When Fe substituting for Ga (site 1 of 2) in InGa2Al3N6 (P3m1) (1 in 6) is calculated with DFT-PBEsol, the a is 3.201 Å, the unit-cell parameter c is 15.64 Å, the average bond length at the dopant site (4 nearest neighbors) is 1.966 Å and the change in average atomic volume is 0.094 %.